DFT results

tetragonal CsAuCl3 (112) with an orthorhombic Ba2ZnSb2 (010) overlayer by r²SCAN+rVV10 with HSE06 band edges → barrier height for holes going from Ba2ZnSb2 to CsAuCl3 0.53 eV, barrier height for electrons going from CsAuCl3 to Ba2ZnSb2 0.31 eV